Calculated properties

formula, space group, system, theory, result
MnCo, P-6m2, +3% uniaxial strain along [0001], LDA (VWN), density of electronic states g(E) within roughly 0.2 eV on either side of the Fermi level 1.379 states/eV per atom; mean carrier speed at the Fermi energy 3.142 10⁵ m/s
cubic SnNbPb₂O₆, Fm3̄m, -, r²SCAN, density of electronic states g(E) within roughly 0.2 eV on either side of the Fermi level 0.439 states/eV per atom